Computed values

r2SCAN+rVV10 gives MgMn2O8 (P-3m1) an E(VB) − E(VB−1) of 0.00 eV.